Computed values

Q: What does r2SCAN+rVV10 give for Al₂InN₃ (space group Cmc2₁)?
A: The G is 103 GPa and the Young's modulus (Y) is 261 GPa.

Task: estimate the HSEsol result for PbMg7Cd24Te32 (space group Fmm2).
Answer: crystal density 5.44 g/cm^3 and energy above the lowest-energy combination of other phases 15 meV per atom

Q: What does HSE06 with spin-orbit coupling where it matters, over all directions give for weberite-type TaHo₃O₇ (remark: without spin-orbit coupling)?
A: The conduction-band effective mass is 1.45 mₑ.

Q: What does r²SCAN give for Ru₃NiAs₆P₂ (space group P2/m)?
A: The crystal density is 7.51 g/cm^3, the energy above the lowest-energy combination of other phases is 38 meV per atom, the atomization energy per atom is 4.38 eV/atom and the Fermi-level density of states is 0.39 per eV per atom.

Q: What does r²SCAN give for 3R-silver nickelate (space group R-3m)?
A: The crystal density is 7.29 g/cm^3, the energy above the lowest-energy combination of other phases is -43 meV per atom, the atomization energy per atom is 4.11 eV/atom and the Fermi-level density of states is 0.41 per eV per atom.

Task: estimate the r²SCAN result for the RhTa₃ (210) surface (space group Pm-3n).
Answer: vacuum work function 4.24 eV

Q: What does optB86b-vdW give for Sr3Ir (space group Cmcm)?
A: The net spin moment is 0.00 μB/atom.

Task: estimate the r2SCAN, quasi-harmonic to first order result for Nb3Sb (space group Pm-3n).
Answer: r2SCAN-calculated average linear thermal expansivity at T = 300 K 7.0 ppm/K, mean linear CTE (300–1000 K, r2SCAN) 7.4 ppm/K, average Grüneisen parameter at 300 K (r2SCAN) 1.75 and r2SCAN thermal pressure coefficient at 300 K 3.76 MPa/K